crystal  space group  case  theory  remark  result
non-crystalline GeS2  -  one CH4 molecule, TS geometry at one supercell's bottleneck, centred 2.02 Å from the nearest atom of the empty host, with a closest H–S contact of 2.69 Å  r²SCAN+rVV10  a learned potential made the glass; the top is approximate, as no saddle converged  Bader charge of the molecule -0.02 e; longest bond length in the molecule 1.091 Å; largest displacement of an atom of the glass 1.76 Å; strain energy of the glass 0.62 eV
WSi2  I4/mmm  N migration by the interstitial mechanism, in the slowest direction, along [001]  RPBE + harmonic transition-state theory on rescaled r²SCAN geometries and vibrations  not checked against measurements  log10 of the diffusivity in m²/s (100 °C) -26.6; log10 of the diffusivity in m²/s (400 °C) -16.8; log10 of the diffusivity in m²/s (800 °C) -12.3; activation energy of diffusion (Arrhenius slope at 400 °C) 1.62 eV; log10 of the diffusion prefactor D0 in m²/s (400 °C) -4.7
As-doped diamond (Fd-3m) with [As] = 5.5×10²¹ cm⁻³ (3.12 at.% on C sites)  -  without spin-orbit coupling, periodic arrangement of neutral dopant atoms, undoped bulk r2SCAN cell dimensions  r2SCAN meta-GGA  not checked against measurements  number of free electrons per dopant 1
amorphous Si3N4 slab bearing 4.3 NH2 and 4.3 NH per square nanometer of surface  -  etch step (*N)2(*NH)SiF + HCl(g) → (*N)(*NH)SiClF + *NH (HCl breaking the Si-N back bond (to *N)), site: Si, initial bonds: F 1.61 Å, N 1.70 Å, N 1.78 Å, N 1.82 Å, bond broken: 1.78 Å, cell area: 1.16 nm²  r²SCAN+rVV10  not checked against measurements; a proton is already shared or passed in the adsorbed state; one patch of a glass that a learned potential made; one site of one small amorphous model; the surface is metastable, as it has a lower form  adsorption energy before reaction (negative if bound) -1.14 eV
interstitial H near the interface of Al2O3 on cation-terminated In0.5Ga0.5As(001)  -  4.3 Å into the In0.5Ga0.5As from interface 1, the upper cation-terminated (001) face of In0.5Ga0.5As against Al2O3, bonded to 1 As at charge +1, bonded to 1 Ga at charge -1  HSE06 hybrid DFT  one site in one model; a metastable level; this method missed its lab check; includes rebonding  mass-weighted displacement ΔQ between the charge states (0/-1) 11.4 amu^½ Å
gaseous AsH(NEtMe)2⁺  -  doublet, cation of: bis(ethylmethylamino)arsine  ωB97X-D3(BJ)  -  lowest Hirshfeld spin population on one ethylmethylamido ligand 0.01; highest Hirshfeld spin population on one ethylmethylamido ligand 0.87
amorphous indium-gallium oxide (1:5 In:Ga)  -  O atom (bonded to 2 In and 1 Ga; 3.70 Å from the defect) at interstitial H (charge +1; as a hydroxyl; nearest metals Ga at 2.4 Å, Ga at 2.5 Å, Ga at 2.9 Å, In at 3.0 Å and Ga at 3.1 Å)  HSE06 on r²SCAN geometries  such values missed their lab check; a learned potential made the glass; includes a lasting rearrangement of the glass  quadrupole coupling C_Q of ¹⁷O 5.16 MHz
silicon  -  Re interstitial, charge 0, spin 1/2, about D2 symmetry, nucleus: Si with 4 Si at 2.35 to 2.39 Å and 1 Re at 2.72 Å, 2.72 Å from the atom with the most spin, mean of 2 alike, the lower in axial coupling's size of 2 such  HSE06 hybrid DFT  -  net spin on the atom (in its Voronoi cell) 0.004 electrons; net s spin on the atom (in its PAW sphere) -0.002 electrons; net p spin on the atom (in its PAW sphere) -0.007 electrons; net d spin on the atom (in its PAW sphere) 0.004 electrons
tetragonal (P42/nmc) HfO2 with Y on 3.12% of the cation sites and F on 1.56% of the anion sites  -  stress-free, one quasi-random Hf31YO63F cell  DFT-LDA  not checked against measurements  mean optical permittivity 5.16
the reaction SiHCl3* → SiCl3* + H* on Ni/Si-terminated NiSi(111) precovered with 1.9 (EtCp) per nm²  -  1.54 nm² cell  harmonic transition-state theory on rev-vdW-DF2  this method missed its lab check on clean surfaces' barriers; the saddle is mainly another motion than the bond's breaking; may be too fast, as any rise to the separated fragments isn't counted  log10 of the forward rate constant in s⁻¹ (200 °C) 9.0; log10 of the forward rate constant in s⁻¹ (300 °C) 9.5; log10 of the forward rate constant in s⁻¹ (400 °C) 9.9
EtCpH adsorbed on Al-terminated Ni2Al3(10-11)  -  EtCpH: 1-ethylcyclopentadiene  rev-vdW-DF2  this method missed its lab check on binding energies  harmonic free energy of adsorption at 10 Pa (200 °C) -0.56 eV; harmonic free energy of adsorption at 10 Pa (300 °C) -0.26 eV; harmonic free energy of adsorption at 10 Pa (400 °C) 0.03 eV
amorphous In-Ga-Zn oxide (In:Ga:Zn = 5:1:3)  -  O atom (neighbours Ga at 1.89 Å (which has 4 O), Zn at 1.92 Å (4 O), Zn at 2.04 Å (4 O); 3.27 Å from the defect) at interstitial H (charge -1; as H on metal; nearest metals In at 1.8 Å, In at 1.9 Å, Zn at 2.7 Å, Zn at 3.4 Å and In at 3.4 Å)  HSE06 ΔSCF on r²SCAN geometries  not checked against measurements; a learned potential made the glass; usually not the lowest form at this charge; includes a lasting rearrangement of the glass; without the cell's charged background, about 0.2 eV higher per unit of positive charge  core-level O 1s binding-energy shift (relative to its element's mean in the defect-free film) 0.08 eV
amorphous indium-gallium oxide (2:1 In:Ga)  -  O atom (bonded to 3 In; 2.95 Å from the defect) at an O vacancy holding one H (charge +1; as H on metal; the missing O was bonded to 2 In and 1 Ga; nearest metals Ga at 1.9 Å, In at 2.1 Å, In at 2.7 Å, In at 3.3 Å and In at 3.5 Å)  HSE06 on r²SCAN geometries  such values missed their lab check; a learned potential made the glass  quadrupole coupling C_Q of ¹⁷O 6.06 MHz
short-circuited capacitor of tetragonal P4mm PbTiO3 (001) between a SrO-terminated SrRuO3(001) bottom electrode and a SrO-terminated SrMoO3(001) top electrode  -  17 cation planes thick, ending in TiO2, cubic perovskite SrRuO3 and cubic perovskite SrMoO3 strained to fit the film, abrupt single-domain model, polarized away from the top interface, reached by spontaneous reversal from the opposite polarity, planes counted from the interface that the polarization points away from  r²SCAN+rVV10  not checked against measurements  out-of-plane polar cation-anion offset in cation plane 13 0.25 Å; out-of-plane polar cation-anion offset in cation plane 14 0.31 Å; out-of-plane polar cation-anion offset in cation plane 15 0.24 Å; out-of-plane polar cation-anion offset in cation plane 16 0.30 Å; out-of-plane polar cation-anion offset in cation plane 17 0.19 Å
NiCl adsorbate on delta-Ni2Si(100) indexed with b < a < c, Ni termination, precovered with Si at 13.4 nm⁻²  -  simulation cell of 1.05 nm² in the surface plane  RPBE//rev-vdW-DF2  the same calculation in rev-vdW-DF2 missed its lab check on clean surfaces  formation energy (against Ni(s), HCl(g) and H2(g)) -0.99 eV; change in adsorption energy from the clean surface (positive if weaker) 0.03 eV
Ge(100)-p(2×2) (clean, buckled dimers)  -  band of the antisymmetric Si-C stretch of CH3 bonded to Si (mixed with the rock of CH3 bonded to Si; one mode per cell) at the reacting site after the step SiMe3(NMe2) → SiMe3* + NMe2*, lateral cell size 1.3 nm²  r²SCAN+rVV10  not checked against measurements; the product may have lower forms  infrared intensity (per cell, field normal to the surface) 0.1 km/mol